First-principles data

PBEsol ΔSCF on r2SCAN+rVV10 geometries run on α-quartz SiO2(10-10) with 7.6 vicinal ≡Si-OH per nm², Ga atom (bonded to 3 C, and to O of the surface) of intact adsorbed GaMe3, adsorbed at an areal density of 0.76/nm² (remark: not checked against measurements) finished: Ga 2p3/2 core-level shift with respect to Ga bound to 3 C in gaseous Ga(CH3)3 = -1.17 eV
RPBE//rev-vdW-DF2 run on reaction NiCp(NO)* → Ni(cyclo[CCHCHCHCH])(NO)* + H* on Al-terminated NiAl(100) (remark: this method puts whole depositions too far uphill; an adsorbate's ring lies on the surface, and has nearly left its metal) finished: reaction energy for separately adsorbed reactants and products = -0.30 eV
rev-vdW-DF2 run on (2×1)-O on Mo(110), 0.5 ML, threefold hollow adsorption, band of the in-plane vibration of H bonded to three Mo (mixed with the up-and-down vibration of H bonded to three Mo; the higher in wavenumber of 2 such; 2 modes per cell) at the reacting site after the step H2 → H* + H* (H2 dissociates at a bond to H), computational cell 1.1 nm² in area (remark: such values missed their lab check in r2SCAN+rVV10; the product may have lower forms) finished: intensity-weighted mean harmonic frequency = 835 cm-1
r2SCAN+rVV10 run on β-Si3N4(0001) with respective NH2 and NH surface densities of 6.0 and 6.0 nm⁻², reaction N-H* + AlH3(NMe3) → N-AlH2(NMe3)* + H2 (first ligand exchange), simulation box cross-sectional area: 1.50 nm2 finished: d(Al–N) of the new bond in the product = 1.81 Å
rev-vdW-DF2 run on bond scission in MoCl5* yielding MoCl4* + Cl* on Si-terminated Mo3Si(110) after adsorption of an additional 8.9 Si atoms nm⁻², slab area 1.35 × 10⁻¹⁴ cm² per cell (remark: further bonds break past the saddle) finished: Mo-Cl bond length in the transition state (breaking bond) = 3.33 Å, magnitude of the TS imaginary frequency with the slab atoms held fixed = 59 cm-1, net atomic Bader charges summed over the adsorbate in the transition state = -1.98 e, E_ZPE(TS) − E_ZPE(IS) = -0.01 eV
r2SCAN ΔSCF on r2SCAN+rVV10 geometries run on hydroxylated α-Al2O3(0001), with 15.3 bridging OH per nm², N atom (in C7H11NZr; bonded to 2 C and Zr; accepting an H bond from O) of the adsorbed product of the step O-H* + O-Zr(C5H5)(NMe2)2* → (O)2Zr(C5H5)(NMe2)* + HNMe2 (earlier: ZrCp(NMe2)3 binds at O-H and loses NMe2 as HNMe2), coverage 0.73 per nm² (remark: its lab check passed, but had no case like this; the product may have lower forms) finished: E_B(N 1s) (adsorbate-free surface E_vac = 0, calibrated to one experimental line) = 401.52 eV
optB86b-vdW on r2SCAN geometries run on NiSi2 (nickel disilicide) (space group Fm-3m), vacancy-mediated migration of copper, occupying the Si lattice site, associated with a missing Si atom (remark: not checked against measurements; activation energies built on it missed their lab check) finished: migration energy for three-dimensional diffusion = 1.37 eV, highest saddle-point energy for solute jumps, relative to the most stable solute–vacancy pair = 1.37 eV
r2SCAN+rVV10 run on single silicon adatom on a bare GaAs(110) surface (remark: this method missed its lab check on barriers; the adatom is metastable, as it's lower once it enters or rearranges the surface) finished: activation energy for adatom hopping along the easiest direction = 0.540 eV, adatom migration barrier for hopping in the second most favorable direction = 1.046 eV